[r²SCAN] ZrNi2Si2 in #129, (100) face, 3.8 Å film: surface energy per unit area = 1.98 J/m²
[PBEsol] Pb2SnS3 in #71, (001) face, 12.4 Å film: surface energy per unit area = 0.36 J/m²
[WC] Ag2HgGeS3Te in #8, (010) face, 4.0 Å film (remark: doubtful: it includes the strain energy of another functional's geometry): surface energy per unit area = 0.43 J/m²
[r²SCAN] Nb3AsP2 in #43, (010) face, 14.3 Å film: surface energy per unit area = 2.03 J/m²
[SevenNet-0 (machine-learned potential)] TaRh in #129, (001) face, 11.9 Å film: surface energy per unit area = 2.83 J/m²
[PET-OMat-S (machine-learned potential)] Rb2MnI6 in #225, (111) face, 12.8 Å film: surface energy per unit area = 0.03 J/m²
[r2SCAN+D3(BJ)] V3Mo3Si2 in #155, (10-10) face, 7.8 Å film: surface energy per unit area = 3.50 J/m²
[HISS] KZnP in #194, (11-20) face, 10.1 Å film (remark: doubtful: it includes the strain energy of another functional's geometry): surface energy per unit area = 0.59 J/m²
[HSE06] AuZn in #198, (001) face, 7.5 Å film (remark: doubtful: it includes the strain energy of another functional's geometry): surface energy per unit area = 0.82 J/m²
[HSE06] Li3ClI2 in #44, (100) face, 8.6 Å film: surface energy per unit area = 0.12 J/m²
[r²SCAN] K4ZnSb2 in #166, (11-20) face, 8.9 Å film: surface energy per unit area = 0.29 J/m²
[r2SCAN+SOC] Ta2Mo3 in #123, (110) face, 9.0 Å film (remark: doubtful: it includes the strain energy of another functional's geometry): surface energy per unit area = 2.94 J/m²
[PET-OMat-S (machine-learned potential)] Cs2SrMnBr6 in #164, (10-10) face, 13.3 Å film: surface energy per unit area = 0.04 J/m²
[r²SCAN] Mg2Cd3Se2Te3 in #44, (010) face, 8.9 Å film: surface energy per unit area = 0.34 J/m²
[SevenNet-0 (machine-learned potential)] LuZnSn2 in #129, (100) face, 8.5 Å film: surface energy per unit area = 0.72 J/m²
[SevenNet-l3i5 (machine-learned potential)] Ni6GeTe2 in #107, (100) face, 7.4 Å film: surface energy per unit area = 0.80 J/m²